DFT results

At the DFT (PBEsol) level, Y6Pt3AlGa2 (C2) shows a heat of formation of -0.9 eV atom⁻¹.
At the vdW-DF-cx level, AgCu (Pm-3m, No. 221) shows a heat of formation of 0.1 eV atom⁻¹.
At the optB86b-vdW level, Fe3NiB2 (Fmm2) (remark: doubtful: it includes the strain energy of another functional's geometry) shows a heat of formation of -0.3 eV atom⁻¹.
According to rev-vdW-DF2, ordered Mg0.5Cd0.5Se (P1, No. 1) (remark: doubtful: it includes the strain energy of another functional's geometry) has a heat of formation of -0.9 eV atom⁻¹.
At the DFT (r2SCAN) level, Cd3Hg5S6Se2 (P3m1) shows a heat of formation of -0.4 eV atom⁻¹.
At the SevenNet-0 (machine-learned potential) level, Mg3CuGa2Al3 (P-62m, No. 189) shows a heat of formation of -0.1 eV atom⁻¹.
According to DFT (PBEsol), K2BaCd2O4 (C2/m, No. 12) has a heat of formation of -1.5 eV atom⁻¹.
At the hybrid DFT (HSE06) level, CuGaCl4 (I-4) shows a heat of formation of -1.1 eV atom⁻¹.
According to SevenNet-l3i5 (machine-learned potential), LiGdPtGe2 (I-4m2) has a heat of formation of -0.8 eV atom⁻¹.
According to LAK, Ta2VN3 (Amm2, No. 38) (remark: doubtful: it includes the strain energy of another functional's geometry) has a heat of formation of -1.2 eV atom⁻¹.
According to r2SCAN+D4, Ag2Zn2AlGaS6 (P1, No. 1) has a heat of formation of -0.9 eV atom⁻¹.
At the DFT-LDA level, Nb2B (R-3m, No. 166) shows a heat of formation of -0.3 eV atom⁻¹.
At the r2SCAN+rVV10 level, Zr3Te2Se (R32, No. 155) shows a heat of formation of -1.2 eV atom⁻¹.
According to AM05, La2PtO2 (I4/mmm, No. 139) has a heat of formation of -2.5 eV atom⁻¹.
At the hybrid DFT (HSE06) level, AuCuGa2O4 (P-6m2, No. 187) shows a heat of formation of -1.3 eV atom⁻¹.
At the AM05 level, Pt4Pd6LiNi (I4/mmm, No. 139) (remark: doubtful: it includes the strain energy of another functional's geometry) shows a heat of formation of -0.1 eV atom⁻¹.
According to hybrid DFT (HSE06), RbCdIrI4Cl2 (C2) has a heat of formation of -0.9 eV atom⁻¹.
At the DFT (r2SCAN) level, MgHg2Zn5Se8 (P3m1, No. 156) shows a heat of formation of -0.7 eV atom⁻¹.
At the hybrid DFT (HSE06) level, Hf2VCN2 (Imm2, No. 44) (remark: not the ground state; doubtful: it includes the strain energy of another functional's geometry) shows a heat of formation of -1.3 eV atom⁻¹.
At the hybrid DFT (HSE06) level, Pt3Ag (P-6m2, No. 187) shows a heat of formation of 0.0 eV atom⁻¹.
According to DFT (r2SCAN), Sn2Pb3Se2Te3 (R3m, No. 160) has a heat of formation of -0.5 eV atom⁻¹.
According to PET-OMat-S (machine-learned potential), Al5N2PAs2 (Cm, No. 8) has a heat of formation of -0.6 eV atom⁻¹.
At the DFT (PBEsol) level, Sc6Ir3CuAg2 (Immm, No. 71) shows a heat of formation of -0.7 eV atom⁻¹.
According to PET-OMAD-S (machine-learned potential), Na2LaTlI6 (R3, No. 146) has a heat of formation of -1.3 eV atom⁻¹.